DFT results

MgZr6Al [P4/mmm]; EAM (force field); average volume per atom: 22.4 Å3/atom